Simulation summary

Crystal  Symmetry  Case  Theory  Remark  Result
dihafnium silicide  No. 140  V_HfV_Si  PBEsol + transition-state theory with r2SCAN vibrations  the same calculation in r2SCAN missed its lab check on diffusion in compounds; a lower path may exist  lg D of the defect itself, ⊥ c, 300 °C, D in cm² s⁻¹ -15.8
WO(OH)* dissociation into WO* and OH* on W(110)  -  -  r2SCAN+rVV10//rev-vdW-DF2  this method puts whole depositions too far uphill  energy of reaction with all species adsorbed separately 0.76 eV
α-cristobalite SiO2(101) with 4.9 single Si-OH groups per nm²  -  reaction O-H* + SiMe3(NHSiMe3) → O-SiMe3* + SiMe3(NH2) (first ligand exchange), 1.63 nm² cell  ωB97M-V//r2SCAN+rVV10  r2SCAN+rVV10 missed its lab check on barriers  activation energy with respect to the adsorbed reactant 0.76 eV; apparent activation energy (TS relative to the separated reactants) -0.16 eV; reverse barrier from the adsorbed products 1.14 eV; overall barrier height, largest energy difference between any state and a later, higher one, counting desorption 0.76 eV
P(ads) on the (Ni,Si)-terminated (111) face of NiSi  -  axes b < a < c, 1.3 P atoms/nm², most stable site  rev-vdW-DF2  -  P vibrational frequency (lowest of three modes, frozen lattice) 175 1/cm; wavenumber ν̃ of the second highest of three localised phosphorus vibrations in a static lattice 236 1/cm; frozen-host frequency of the hardest of the three vibrational modes of the phosphorus atom 251 1/cm
clean amorphous Al2O3  -  -  HSE06 ΔSCF on r2SCAN+rVV10 geometries  one small patch, and a learned potential made the glass  O 1s binding energy (interior line, about 4 Å deep, referenced to the vacuum level, calibrated to one measured line) 536.83 eV
gas-phase reaction Te(NEt2)2 + H2O → Te(NEt2)(OH) + HNEt2  -  -  r2SCAN-D4//PBE0-D3(BJ)  not checked against measurements; the barrier from the reactants' complex may be much higher  Δ‡H (one step, 298 K, from separated reactants) 13.6 kJ/mol
InGaZnO4 (amorphous)  -  O atom (bonded to 3 In and 1 Ga; 2.97 Å from the defect) at an O vacancy holding one H (charge +1; as H on metal; the missing O was bonded to 3 In and 1 Zn; nearest metals Zn at 2.1 Å, In at 2.1 Å, In at 2.6 Å, In at 2.8 Å and Ga at 3.0 Å)  r2SCAN  not checked against measurements; a learned potential made the glass; the structure isn't a minimum in HSE06; without the cell's charged background, about 0.2 eV higher per unit of positive charge; with the core hole its sign may differ  initial-state contribution to the O 1s binding energy shift from the average over O atoms in the defect-free film 0.19 eV; initial-state ΔBE(O 1s) vs. the same atom without the defect 0.08 eV
clean Si(100)-p(2×2) surface with asymmetric dimers  -  C atom (bonded to 3 H and N; C-N 1.46 Å) of intact adsorbed HfCp(NMe2)3, coverage 0.85 per nm²  HSE06 ΔSCF on r2SCAN+rVV10 geometries  not checked against measurements; partly dissociated, with a bond stretched by over 18%  carbon 1s binding energy relative to that of C bonded to 3 H and one N in cyclopentadienyl tris(dimethylamino)hafnium vapour -0.19 eV
an extra Ca atom in fluorosilicate glass (SiOF) with 7% F  -  charge +1, Fermi level at mid-gap, mean over cells' lowest sites  r2SCAN+rVV10 on r2SCAN geometries  not checked against measurements; the glass is a bond-switching model; charge or spin leaves the guest in some cells  insertion energy relative to bulk Ca -0.98 eV; solution energy referenced to the isolated Ca atom -3.22 eV
BHOC(CH3)(CHC(CH3)(O))(ads) → BOC(CH3)(CHC(CH3)(O))(ads) + H(ads) on Rh(211)  -  -  rev-vdW-DF2  -  B-H bond length in the transition state (breaking bond) 1.65 angstrom; TS imaginary mode frequency with a frozen slab (absolute value) 179 1/cm; net atomic Bader charges summed over the adsorbate in the transition state -0.37 e; zero-point energy correction to the forward activation energy -0.02 eV
the aqueous conversion of [WO(HO2)(H2O2)(O2)(OH)] (roughly pentagonal bipyramidal, singlet, ligand bound by 3 O and 2 OH, protonated at O and coordinated O ×2) to [WO(H2O2)(O2)2(H2O)] (pentagonal bipyramidal, singlet, ligand bound by 4 O and 1 OH, protonated at O and coordinated O)  -  balanced by liquid water; ligand, in any protonation state: peroxide  LC-ωPBE-D3(BJ)/SMD//B3LYP-D4 with no outer waters  not checked against measurements  standard Gibbs free energy change at 25 °C 6.7 kJ/mol
deprotonation of [Ru(CH3N5)(OH)(H2O)4]²⁺ in water to give [Ru(CH3N5)(OH)2(H2O)3]⁺ and H⁺  -  ligand, in any protonation state: 5-aminotetrazolate  PBE0-D3(BJ)/SMD//B3LYP-D4 with no outer waters and a literature proton hydration energy  the same calculation in ωB97M-V/SMD missed its lab check; the method's mean absolute error on like measurements is 4.1 log units  −log Ka at 25 °C 0.4
an As vacancy near the interface of Al2O3 on cation-terminated In0.5Ga0.5As(001)  -  7.9 Å into the In0.5Ga0.5As from interface 2, the lower cation-terminated (001) face of In0.5Ga0.5As against Al2O3, at a site bonded to 2 Ga + 2 In  HSE06  one site in one model; one charge is only metastable; this method missed its lab check; includes rebonding  mass-weighted structural difference between the equilibrium geometries in charge states +3 and +1 18.5 amu^½ Å
monoclinic (P21/c) HfO2 with W on 6.25% of the cation sites and compensating vacancies on 3.12% of the cation sites  -  stress-free, one quasi-random Hf29W2O64 cell  LDA  not checked against measurements  mean electronic dielectric constant 5.13
t-ZrO2 (100) slab in vacuum (P42/nmc, 8 cation layers)  -  indexed on a 3.6 × 3.6 × 5.2 Å cell, with 1 × (O added as a peroxide) on each face per 37 Å² cell  PBEsol on r2SCAN+rVV10 geometries  not checked against measurements  total energy of the corresponding bulk phase relative to the bulk m-phase (P21/c) 78.7 meV per cation
aqueous equilibrium [In(H2O)6]³⁺ + C10H12N2O8⁴⁻ ⇌ [In(C10H12N2O8)(H2O)2]⁻ + 4 H2O  -  ligand, in any protonation state: ethylenediaminetetraacetate  r2SCAN-D4/SMD//B3LYP-D4 with 12 explicit outer waters  the same calculation in ωB97M-V/SMD missed its lab check; the method's mean absolute error on like measurements is 1.9 log units  log₁₀ K_bind (25 °C) 41.1
c-[C(C)CCCCHCH]* → CC(C)CHCHCC* on Ru(10-15)  -  -  rev-vdW-DF2  -  carbon–carbon distance in the transition structure (bond being broken) 1.97 angstrom; TS imaginary mode frequency with a frozen slab (absolute value) 206 1/cm; net atomic Bader charges summed over the adsorbate in the transition state -1.52 e; zero-point energy correction to the forward activation energy -0.07 eV
H-Ge(111) surface with each top Ge atom singly terminated  -  etch step (*Ge)SiHF2 + HCl(g) → *GeH + SiHClF2(g) (HCl breaking the last Si-Ge back bond), 1.25 nm² cell  r2SCAN+rVV10  not checked against measurements  E_ads of the reactant (negative if bound) -0.19 eV; overall reaction energy (isolated reactants to isolated products) -0.74 eV; E(adsorbed products) − E(separated reactants) -0.92 eV; desorption energy E_des of the volatile product 0.18 eV
dissociative electron attachment to gas-phase CH2FBr yielding H⁻ and CHFBr  -  -  CCSD(T)//ωB97X-D3(BJ)  not checked against measurements  thermochemical threshold at 0 K 3.51 eV
isolated neutral Tc–Pd diatomic system  -  lowest electronic state found, spin-unrestricted  scalar-relativistic r2SCAN  -  S² expectation value at an internuclear distance of 0.7 Å 3.84; S² expectation value at an internuclear distance of 0.8 Å 3.80; S² expectation value at an internuclear distance of 0.9 Å 3.80; S² expectation value at an internuclear distance of 1 Å 3.79; S² expectation value at an internuclear distance of 1.1 Å 0.75; S² expectation value at an internuclear distance of 1.2 Å 0.75
gaseous Si2H3⁻  -  singlet, anion of: disilenyl radical  ωB97X-D3(BJ)  -  Si-Si internuclear distance 2.168 angstrom; minimum Si-H bond length 1.503 angstrom; longest Si–H bond length 1.535 angstrom
In2O3 (amorphous)  -  O atom (neighbours In at 2.10 Å (which has 5 O), In at 2.10 Å (5 O), In at 2.10 Å (5 O); 3.16 Å from the defect) at an O vacancy (charge +2; the missing O was bonded to 3 In; nearest metals In at 2.1 Å, In at 2.1 Å, In at 2.3 Å, In at 3.5 Å and In at 3.6 Å), 1 eV broadening, energy scale calibrated to ZnO's measured peak  r2SCAN with a full core hole  such values missed their lab check; a learned potential made the glass; includes a lasting rearrangement of the glass  E_onset (O K-edge, σ = 0.25 Mb) 531.27 eV; O K-edge XAS intensity-weighted average energy (IWAE, 528–548 eV) 538.07 eV; 1st peak energy in O K-XANES (of 2 peaks) 532.8 eV; E_peak (O K-edge XAS, 2nd of 2 peaks) 537.0 eV
third transition state in the aqueous cleavage of the Si-N bond of Si(OH)2-NH in the ring Si(OH)2NH(SiH2NH)3 (a cluster model of silicon nitride) by HF2⁻  -  3 further explicit waters, etchant at 1 mol/L, associative path; at this point: Si-N breaks  B3LYP-D4/C-PCM  -  distance between the central Si and the leaving N 2.485 angstrom; imag. freq. (abs. value) 154 1/cm
appearance of Br⁺ from gaseous MoBr4 under electron impact (co-products: MoBr3 + 2 e⁻)  -  -  B2GP-PLYP-D3(BJ)//ωB97X-D3(BJ)  not checked against measurements  thermochemical threshold at 0 K 14.73 eV
the gas-phase dissociative ionization e⁻ + GaCl2(NSi2H6) → GaCl(NSi2H6) + Cl⁺ + 2 e⁻  -  -  B2GP-PLYP-D3(BJ)//ωB97X-D3(BJ)  not checked against measurements  thermochemical threshold at 0 K 17.14 eV
the reaction CH3N* → CH2N* + H* on Mo(110)  -  -  rev-vdW-DF2  not checked against measurements  energy of reaction with all species adsorbed separately -0.17 eV
amorphous Ta2O5 with 4.7 OH/nm²  -  reaction C4H12NOSi* + H2O → C4H13NOSi + OH* at a full inhibitor layer of bis(dimethylamino)dimethylsilane (bound by SiMe2(NMe2)2 + H* → SiC4H12N* + C2H7N; 3.1 per nm²), 1.27 nm² cell  HSE06-D3(BJ)//r2SCAN+rVV10  r2SCAN+rVV10 missed its lab check on layers' densities and losses; a lower path may exist; one patch of a glass that a learned potential made; the products lie above the transition state; the slab has a lower form  energy barrier with respect to the adsorbed state 0.76 eV; apparent barrier (transition state vs. separated reactants) 0.11 eV
B2 ScCd  Pm-3m  r2SCAN structure  r2SCAN + Boltzmann transport with a constant mean free path  this method missed its lab check  295 K Hall concentration (unsigned, from the mean Hall coefficient) 4.45 ×10²² cm⁻³; Hall mobility per nanometre of carrier mean free path (T = 295 K) 1.19 cm²/Vs
gaseous WHF2  -  name: difluorohydridotungsten  ωB97M-V without VV10//ωB97X-D3(BJ)  not checked against measurements; a ground state's spin is unsure  orientationally averaged static electronic polarizability 6.37 Å3
ZrCl⁺ + OH + 2e⁻ channel in electron ionization of gas-phase ZrCl(OH)  -  -  PBE0-D3(BJ)//ωB97X-D3(BJ)  not checked against measurements; a ground state's spin is unsure  thermochemical threshold at 0 K 12.13 eV
Ru-decorated Σ5(001) twist GB in fcc-Cu  -  substituting for Cu, 3.13 solute atoms per nm²  PBEsol  the functionals differ on the solute's moment  magnetic moment of the Ru solute 0.00 Bohr magnetons
SiO2 film on the Si(110) substrate  -  Si atom (bonded to 3 O at 1.60 to 1.64 Å and 1 Si at 2.42 Å; 1.2 Å from the defect's centre; 1.8 Å into the amorphous SiO2 from the interface) at an O vacancy (charge 0; 0.6 Å into the amorphous SiO2 from the interface) in a stack  r2SCAN ΔSCF on HSE06 geometries  atoms' shifts narrowly missed their lab check; one small model of the interface; the frozen core made Si's shifts 12% too large in test molecules; includes this model's interface dipole  Si 2p core-level shift relative to the mean binding energy inside defect-free Si 2.68 eV